First-principles data

Pt4AlGe3 [Pm] / r²SCAN / cell volume per atom 16 Å³ per atom
KNb₁₂S₁₆ [P3̄], treated as non-magnetic / r²SCAN / cell volume per atom 19 Å³ per atom